DFT results

When Mo* on Si-terminated Mo5Si3(110) (* = surface-bound atom) is calculated with optB88-vdW//rev-vdW-DF2 (remark: the same calculation in rev-vdW-DF2 missed its lab check), the formation energy (against Mo(s)) is 1.60 eV.

When a Se-for-C substitution (Se_C) in 4H-SiC (P6_3mc, No. 186) (4H, C(h) site, neutral defects at 1×10²⁰ cm⁻³, directionally averaged) is calculated with r2SCAN + T-matrix and Boltzmann transport (remark: this method missed its lab check), the lattice thermal conductivity at 300 K (with only the defect's mass change) is 192 W/(m K) and the lattice thermal conductivity at 300 K (with only the defect's force-constant change) is 272 W/(m K).

When H interstitial defect in amorphous InGaZnO4, cooling rate = 270 K/ps (independent structural model 3 with 168 atoms) is calculated with r²SCAN (remark: a learned potential made the glass; not checked against measurements; the RPA puts such levels lower in energy), the transition level below conduction band (+1/-1, between each charge's most stable site, counting only the hydride at -1) is -1.15 eV.

We ran r2SCAN + SOC + Boltzmann transport with a constant mean free path on Mg3In (P63/mmc) (r2SCAN structure) (remark: not checked against measurements) and found that its transverse orbital magnetoresistance Δρ/ρ (averaged over three axes, with field times mean free path at 100 T nm) is 4.8 %, its transverse orbital magnetoresistance Δρ/ρ (averaged over three axes, with field times mean free path at 1000 T nm) is 90 %, its longitudinal orbital magnetoresistance Δρ/ρ (averaged over three axes, with field times mean free path at 100 T nm) is 2.4 % and its longitudinal orbital magnetoresistance Δρ/ρ (averaged over three axes, with field times mean free path at 1000 T nm) is 29 %.

When the gas-phase dissociation GaMe(OEt)⁻ → Ga(OEt) + CH3⁻ is calculated with ωB97M-V//ωB97X-D3(BJ) (remark: not checked against measurements), the dissociation energy at 0 K is 2.29 eV.

We ran rev-vdW-DF2 on the band of the Si-O stretch of OH bonded to Si (mixed with the motion of the slab's own bonds; the higher in wavenumber of 2 such; one mode per cell) at the reacting site before the step O-H* + SiH2I2 → O-SiH2I* + HI on amorphous SiO2 surface model (OH coverage = 4.1 nm⁻²) (computational cell 1.5 nm² in area) (remark: not checked against measurements; one small patch, and a learned potential made the glass) and found that its infrared intensity (per cell, field normal to the surface) is 48 km/mol.

When the gas-phase dissociation AgMe → Ag + CH3 is calculated with PBE0-D3(BJ)//ωB97X-D3(BJ) (remark: not checked against measurements), the bond dissociation energy at 0 K is 1.73 eV.

When an O atom (bonded to C, and to Ta of the surface; O-C 1.20 Å, O-surface Ta 2.27 Å; one of 2 alike) of intact adsorbed Mo(CO)6 on bare cubic TaN(100), distorted (coverage 0.65 per nm²) is calculated with r2SCAN ΔSCF on r2SCAN+rVV10 geometries (remark: its lab check passed, but had no case like this; the thin slab distorts; the surface is metastable, as it has a lower form; the slab is probably too thin, so it may be 0.4 eV off), the core-level O 1s binding energy (from the Fermi level, calibrated to one measured line) is 532.84 eV.

When gallium interstitial in amorphous Al2O3 (in the 0 charge state, mean over the most stable site of each cell) is calculated with DD-PBE0 on r2SCAN geometries (remark: not checked against measurements; a learned potential made the glass; charge or spin leaves the guest in some cells; an electronic state is unsure), the solution energy (against a free Ga atom) is 0.06 eV.

We ran HSE06 on r2SCAN geometries on bulk SnO2 (P42/mnm) in which Sb substitutes for 4.17 mol% of the Sn (dopant density 1.1×10²¹ cm⁻³) (neutral dopants arranged periodically, fixed undoped r2SCAN cell, without spin-orbit interaction) (remark: not checked against measurements) and found that its Fermi level above the conduction band edge (undoped host with as many electrons in rigid bands) is 1.317 eV and its density of states at the Fermi level (undoped host with as many electrons in rigid bands) is 1.7e+21 per eV per cm³.

When an O atom (bonded to 2 In and 1 Ga; 3.38 Å from the defect) at an O vacancy holding one H (charge -1; as H on metal; the missing O was bonded to 2 In and 1 Ga; nearest metals In at 1.8 Å, In at 2.1 Å, Ga at 2.1 Å, In at 3.7 Å and Ga at 3.7 Å) in In-Ga-O in the amorphous phase (In:Ga at. ratio 1:1) is calculated with HSE06 on r2SCAN geometries (remark: such values missed their lab check; a learned potential made the glass; metals trap two of the electrons, and in HSE06 such forms are almost never as stable as charge +1), the quadrupole coupling C_Q of ¹⁷O is 4.75 MHz.

We ran rev-vdW-DF2 on the transfer of one H atom from adsorbed cyclo[CH2CH2CHCHCH] to the Al-terminated (110) face of Al3Ti to leave adsorbed CpH (remark: not checked against measurements) and found that its reaction energy (each species adsorbed separately) is 0.37 eV.

We ran r2SCAN+rVV10 on a surface N atom (bonded to 3 H and Si; donating an H bond to N, donating 2 H bonds to O; level with the adsorbate-free surface's top heavy atom) beside reacted acetylacetone (enol) (split into C5H7O2 (with no bond to the surface) and H (on N)) on NH2/NH-terminated β-Si3N4(0001) with 6.0 NH2 nm⁻² and 6.0 NH nm⁻² (adsorption density 0.67 nm⁻²) (remark: other products may be lower) and found that its shortest bond length N-H is 1.02 Å, its longest bond length N-H is 1.06 Å, its bond length N-Si is 1.81 Å, its shortest hydrogen-bond length from H to its acceptor (donated to O) is 1.63 Å and its hydrogen-bond length from H to its acceptor (donated to N) is 2.09 Å.

When an O atom (bonded to 2 In, 1 Ga and 1 Zn at 1.87 to 2.51 Å) in amorphous In-Ga-Zn-O (In:Ga:Zn = 2:1:2) (defect-free, melt-quenched sample 2) is calculated with LAK on r2SCAN geometries (remark: such values missed their lab check; a learned potential made the glass), the quadrupole coupling C_Q of ¹⁷O is -1.95 MHz.

When HI* on Ir(111) is calculated with RPBE//rev-vdW-DF2 (remark: the same calculation in rev-vdW-DF2 missed its lab check; some starts fell apart, so it may be short-lived), the adsorption energy (negative if bound) is -0.08 eV.

We ran ωB97X-D3(BJ) on the product complex for the gas-phase ligand-exchange reaction MoO2Br2 + Al(CH3)3 → MoO2(CH3)Br + Al(CH3)2Br (S = 0) and found that its Al-Br distance (bond that the reaction forms) is 2.43 Å and its Al-Br Mayer bond order (bond that the reaction forms) is 0.58.

We ran r2SCAN+rVV10//rev-vdW-DF2 on the dissociation of Al(Me-amd)(CH3)* into Al(Me-amd)* and CH3* on Al/Ni-terminated NiAl(110) (Me-amd: N,N'-dimethylacetamidinate) (remark: this method puts whole depositions too far uphill) and found that its reaction energy (each species adsorbed separately) is 0.40 eV.

When the reaction Ti(N(CH3)2)2(NH3)Cl2* → Ti(N(CH3)2)2(HCl)(NH2)Cl* on N/Ti-terminated TiN(100) is calculated with optB88-vdW//rev-vdW-DF2 (remark: the same calculation in rev-vdW-DF2 missed its lab check; probably too high; no saddle, and the path may rise further), the energy of the proposed path's top above the adsorbed reactant is 3.02 eV.

When aqueous [MoF(OH)3(H2O)2]⁻ (octahedral, quartet) is calculated with B3LYP-D4/C-PCM with no outer waters, the highest harmonic wavenumber is 3816 cm-1.

When the MoHCl3⁻ + H dissociation channel of electron attachment to an isolated MoH2Cl3 molecule is calculated with r2SCAN-D4//ωB97X-D3(BJ) (remark: not checked against measurements), the thermochemical threshold energy at 0 K is -0.39 eV.

We ran HSE06-D3(BJ)//r2SCAN+rVV10 on an inhibitor layer of dichlorodimethylsilane (bound by SiMe2Cl2 + H* → SiC2H6Cl* + HCl) on amorphous Al2O3 with 7.2 OH per nm² (1.11 nm² cell) (remark: r2SCAN+rVV10 missed its lab check on layers' densities and losses; one patch of a glass that a learned potential made; the slab has a lower form) and found that its reaction energy per added molecule (from 0 to 0.9 per nm²) is -0.80 eV, its reaction energy per added molecule (from 0.9 to 1.8 per nm²) is -0.85 eV, its reaction energy per added molecule (from 1.8 to 2.7 per nm²) is -0.54 eV, its reaction energy per added molecule (from 2.7 to 3.6 per nm²) is 0.01 eV and its reaction energy per added molecule (from 3.6 to 4.5 per nm²) is 2.39 eV.

We ran HSE06 on r2SCAN+rVV10 geometries on Al in place of Hf paired with a vacancy of O at the 180° domain wall on (010) in polar orthorhombic (Pca21) HfO2 (with the tetragonal pattern reversed and the polar layers in register, which is locally Pbca, charge +1, defect at (0, 0, 0) and (0.25, -0.25, -0.25) of the non-polar parent's cell, 3-fold O site, one defect per 53 Å² of wall, wall moving with oxygen crossing the cation plane) (remark: not checked against measurements) and found that its barrier for the same area of wall without the defect is 0.930 eV.

When the band of the rock of SiH3 bonded to Si (2 modes per cell) at the reacting site after the step Si2H6(g) → Si2H5* + H* (at two bonded surface atoms (bare Ge and bare Ge)) on otherwise H-covered Ge(110) (1.4 nm² cell) is calculated with r2SCAN+rVV10 (remark: the product may have lower forms), the share of the named motion in the band is 66 %.

When the protolytic equilibrium [Cu(C4H4O6)(H2O)3] ⇌ [Cu(C4H3O6)(H2O)3]⁻ + H⁺ in aqueous medium (ligand, in any protonation state: L-tartrate) is calculated with ωB97M-V/SMD//B3LYP-D4 with 12 explicit outer waters (remark: this method missed its lab check; the method's mean absolute error on like measurements is 1.6 log units), the pKa at 25 °C is 8.2 and the standard Gibbs energy of reaction at 25 °C is 46.6 kJ/mol.

When Ga on the As site (Ga_As) in cubic GaAs (charge +1, spin 3/2, about Td symmetry, nucleus: Ga with 4 Ga at 2.56 to 2.59 Å, part of the defect and with the most spin) is calculated with PBEsol on HSE06 geometries (remark: the ground state is unsure), the net spin on the atom (in its Voronoi cell) is 0.611 electrons.

We ran r2SCAN-D4//ωB97X-D3(BJ) on the gas-phase dissociative electron attachment e⁻ + TaCl3 → TaCl2 + Cl⁻ (remark: not checked against measurements; a ground state's spin is unsure) and found that its thermochemical threshold energy at 0 K is 1.34 eV.

When the gas-phase dissociative ionization e⁻ + Mo(EtCp)(CO)2(NO) → Mo(EtCp)(CO)(NO) + CO⁺ + 2 e⁻ is calculated with r2SCAN-D4//ωB97X-D3(BJ) (remark: not checked against measurements), the thermochemical threshold energy at 0 K is 16.25 eV.

We ran r2SCAN+rVV10 on the reaction GeCl2(g) + H* → GeHCl2* (insertion in a surface bond) at a surface Ge atom next to Si on H-terminated Si(001)-(2×1) (simulation box cross-sectional area: 2.36 nm2) and found that its Ge-Ge distance at the transition state (a bond that the reaction forms) is 2.58 Å, its Ge-H distance at the transition state (a bond that the reaction forms) is 1.71 Å, its Ge-H distance at the transition state (a bond that the reaction breaks) is 1.98 Å and its lower bound on the transition state's imaginary frequency is 247 cm-1.

When interstitial C in alpha-As2Te3 (C2/m) is calculated with DD-RSH-CAM (remark: a further charge may be stable; a lower state may be missing; this method missed its lab check), the lowest stable charge is 0.00 e.

When the reaction [O]* + Mo(CO)6 → [O]Mo(CO)5* + CO at a full inhibitor layer of pivalic acid (bound by tBuCOOH → C5H9O* + O* + ½ H2; 2.6 per nm²) on bare Mo(110) (1.54 nm² cell, gas at 10 Pa) is calculated with transition-state theory on rev-vdW-DF2//r2SCAN+rVV10 (remark: not checked against measurements; no saddle was found; the products lie above the transition state; with estimated vibrations), the log10 of the forward rate per site in s⁻¹, ignoring the reverse reaction (250 °C) is -12.3.

When the reaction AlCl* + H* → Al* + HCl* on W(110) is calculated with optB88-vdW//rev-vdW-DF2 (remark: the same calculation in rev-vdW-DF2 missed its lab check), the activation barrier from the separately adsorbed reactants is 2.29 eV.

When a Zr atom (bonded to 6 O at 2.01 to 2.29 Å; 2.2 Å from the defect's centre; 3.7 Å into the orthorhombic Hf0.5Zr0.5O2 from the interface) at an O vacancy (charge +1; spin moment 1 μB; 3.0 Å into the orthorhombic Hf0.5Zr0.5O2 from the interface) in a stack of o-Hf0.5Zr0.5O2(100) on a-SiO2 is calculated with PBEsol ΔSCF on HSE06 geometries (remark: atoms' shifts narrowly missed their lab check; one small model of the interface; the alloy is an ordered stand-in; includes a move of the unpaired electrons, which photoemission may not show), the final-state (screening) part of the Zr 3d shift (relative to the mean line inside the orthorhombic Hf0.5Zr0.5O2 without the defect) is -0.55 eV.